Computed values

one-shot HSE06 on r²SCAN+rVV10 orbitals and geometries run on m-HfO₂ (111) slab in vacuum (P21/c, 5 cation layers), O → NH substitution, 4 per 49 Å² on each side (remark: this method missed its lab check; sensitive to the arrangement of H; the k-mesh can miss a band edge) finished: ionisation energy (from the bulk band edge, mean of both faces) = 6.39 eV
HSE06 on r²SCAN+rVV10 geometries run on unsupported 6-cation-layer (001) slab cleaved from ferroelectric o-ZrO₂ (Pca21), substitutional N (positive side) and F (negative side) on O sites, 1 of each per 27 Å², polar c-axis (remark: this method missed its lab check; the k-mesh can miss a band edge) finished: ionisation energy (from the bulk band edge, polarization's positive face) = 8.95 eV, ionisation energy (from the bulk band edge, polarization's negative face) = 8.32 eV
r²SCAN+rVV10 run on a free-standing (101) film of 8 cation layers cut from monoclinic (P21/c) Hf0.5Zr0.5O2, Hf and Zr in alternate planes, bare (remark: the same calculation in HSE06 missed its lab check; the k-mesh can miss a band edge) finished: ionisation energy (from the bulk band edge, mean of both faces) = 6.24 eV
r²SCAN+rVV10 run on a free-standing (100) film of 6 cation layers cut from brookite (Pbca) TiO2, indexed on a 9.2 × 5.4 × 5.1 Å cell, with 1 HF taken up on each face per 28 Å² cell (remark: the same calculation in HSE06 missed its lab check; sensitive to the arrangement of H; the k-mesh can miss a band edge) finished: ionisation energy (from the bulk band edge, mean of both faces) = 8.18 eV